At the GGA-PBEsol level, the Pd-Co compound PdCo₃ (No. 221) shows an elastic constant C12 of 174.8 GPa, an elastic constant C44 of 149.4 GPa, a largest spin moment on one atom of 1.749 μB, a Poisson's ratio (Hill average) of 0.288, a longitudinal speed of sound in a polycrystal of 5.987 km/s and a transverse speed of sound in a polycrystal of 3.267 km/s.

At the GGA-PBEsol level, Mn₂NiGaN (manganese nickel gallium nitride) (No. 123) shows an elastic constant C12 of 179.0 GPa, an elastic constant C13 of 120.0 GPa, an elastic constant C33 of 338.9 GPa and an elastic constant C44 of 65.01 GPa.

At the GGA-PBEsol level, VSe (vanadium selenide) (No. 225) (remark: not the ground state) shows an elastic constant C12 of 27.22 GPa, an elastic constant C44 of 1.27 GPa, a largest spin moment on one atom of 2.429 μB and a Poisson's ratio (Hill average) of 0.399.

In the lab, PtFe3 (Pm-3m) shows an ordered moment of 2.7 μB (Cu3Au type, for Fe, 4.2 K, atomically ordered). At the GGA-PBEsol level, L12-ordered PtFe₃ shows an elastic constant C12 of 175.2 GPa, an elastic constant C44 of 104.9 GPa, a largest spin moment on one atom of 2.579 μB, a Poisson's ratio (Hill average) of 0.359, a longitudinal speed of sound in a polycrystal of 4.724 km/s and a transverse speed of sound in a polycrystal of 2.213 km/s.